Simulation summary

| Compound | Space group | System | Theory | Remark | Result |
|---|---|---|---|---|---|
| CdZn3S2Se2 | P3m1, #156 | - | r²SCAN | - | me* 0.15 m0 |
| hafnium gallium carbide Hf5Ga2C3 | R-3m, #166 | at 12 GPa | r2SCAN+SOC | - | density of states within about 0.2 eV of the Fermi energy 0.216 states/eV per atom |
| intermetallic Nb5In | P-62m, #189 | cell parameters taken from Zr5In | PBEsol | - | average nearest-neighbor distance 3.098 Å; mean distance d_avg of the 12 nearest atoms from the Nb site 3.146 Å |
| gallium aluminum antimonide Ga4AlSb5 | I-4, #82 | - | r²SCAN | - | lowest zone-center optical phonon frequency (negative if imaginary) 72.46 cm-1; average κL at 300 K 37.84 W m-1 K-1; lattice thermal conductivity κ⊥ (normal to c) at 300 K 37.65 W m-1 K-1; lattice thermal conductivity parallel to c (300 K) 38.24 W m-1 K-1; average lattice thermal conductivity of the isotopically pure crystal at 300 K 38.62 W m-1 K-1 |
| thortveitite-type indium germanate | C2/m, #12 | - | PBEsol | without LO-TO splitting | maximum zone-center phonon frequency (no LO-TO splitting) 979 cm-1 |
| InAl4P3As2 | R3m, #160 | at 4.5 GPa | r2SCAN+D3(BJ) | - | ⟨ε∞⟩ 7.954; n∞ (orientational average) 2.820; Δn (ne − no) 0.024 |
| Pb3S2Se | C2/c, #15 | - | PBEsol | - | compression modulus 57 GPa |
| intermetallic Rh5Pt | Cmmm, #65 | - | PBEsol+SOC | - | density of states within about 0.2 eV of the Fermi energy 1.447 states/eV per atom |